germanium (111), monolayer hydrogen-terminated (one H per top Ge atom), after 7.2 H per nm² are replaced by chlorine, removal of one surface atom as GeCl4(g), periodic surface cell, 1.25 nm² in area
functional: HSE06//r2SCAN+rVV10
remark: not checked against measurements; an upper bound
energy of removal at the most favourable site found, using surface ligands where any are needed: 4.47 eV

GaAs(110) slab, initially bare, with O surface coverage of 17.7 atoms per square nanometre, removal of one surface atom as GaO(g), periodic surface cell, 1.35 nm² in area
functional: RPBE//r2SCAN+rVV10
remark: not checked against measurements; a rebuilt layer, which a real surface needn't reach; an upper bound
energy of removal at the most favourable site found, using surface ligands where any are needed: 5.04 eV